Calculated properties

Formula; Space group; System; Theory; Remark; Result
Cs4Ca2Cl4IBr3; Amm2; +1% uniaxial strain along [010], other dimensions held; DFT (PBEsol); -; "E(ε) − E(0) 0.316 meV per atom; uniaxial stress (+ tensile, − compressive) 0.342 GPa"
trigonal ScInPbBr₆; P312, no. 149; -; hybrid DFT (HSE06); -; conduction-band effective mass 2.86 mₑ
orthorhombic Co₇Ag; Fmm2, no. 42; under biaxial strain of +3% in the (001) plane; MACE-MPA-0 (machine-learned potential); -; "E(ε) − E(0) 18.65 meV per atom; mean in-plane stress σ_∥ (positive = tensile) 8.026 GPa"
Cr4AlN3; P63/mmc; on the lattice of Ti4AlN3; DFT (PBEsol); -; "DOS within ~0.4 eV of E_F 0.814 states/eV per atom; near-E_F spin polarization 47.85 %; largest on-site spin moment 2.293 μB"
rhombohedral Sc₂S₂Se; R3̄m, no. 166; -; rev-vdW-DF2; -; formation enthalpy -1.91 eV atom⁻¹
tetragonal cesium uranate; I4/mmm, no. 139; -; r²SCAN+D3(BJ); -; "lowest ω_opt(Γ) (< 0 if imaginary) 68.81 1/cm; average ε_∞ 3.842; isotropically averaged refractive index n(λ → ∞) 1.960; refractive index difference n_e − n_o -0.197"
V2Al; I4/mmm; on the lattice of Nb2Al; PET-OMat-S (machine-learned potential); -; "Hill-averaged shear modulus G_H 37.68 GPa; E_VRH 87.29 GPa; elastic constant C11 72.12 GPa; elastic constant C12 35.93 GPa; elastic constant C13 18.77 GPa; elastic constant C33 91.82 GPa"
tetragonal Na₂AgBiS₄; I4̄, no. 82; -; DFT (r2SCAN); -; directional harmonic mean hole mass ⟨1/m_h*⟩⁻¹ 0.619 mₑ
cubic FeCo₄Pt; F4̄3m, no. 216; with the lattice vectors of NbCo₄Pt; hybrid DFT (HSE06); -; net spin moment 1.89 Bohr magnetons per atom
Ruddlesden–Popper Sr₄Cr₃O₁₀; -; +1.6% (001) biaxial strain, out-of-plane dimension fixed; CHGNet 0.3.0 (machine-learned potential); not the ground state; "E(ε) − E(0) 4.189 meV per atom; mean in-plane stress σ_∥ (positive = tensile) 3.269 GPa"
trigonal WHfS₂Te₂; P3̄m1, no. 164; at p = 3 GPa; r²SCAN+rVV10; -; DOS within ~0.4 eV of E_F 0.433 states/eV per atom
tetragonal LuSbO₄; I4₁/amd, no. 141; -; hybrid DFT (HSE06); -; V/N 14.3 Å3/atom
orthorhombic Ca₂Rh; Pnma, no. 62; -; HISS; -; calculated VBM–CBM gap 0.00 eV
hexagonal boron nitride; -; -3.6% [11̄00] uniaxial strain, lateral dimensions fixed; DFT-LDA; -; "E(ε) − E(0) 34.37 meV per atom; uniaxial stress (+ tensile, − compressive) -35.62 GPa"
tetragonal Cr₄InGa; P4/nmm, no. 129; -; PET-OMat-S (machine-learned potential); -; lowest ω_opt(Γ) (< 0 if imaginary) 58.26 1/cm
orthorhombic Pb₃STe₂; Immm, no. 71; -; PET-OMat-S (machine-learned potential); -; formation enthalpy -0.43 eV atom⁻¹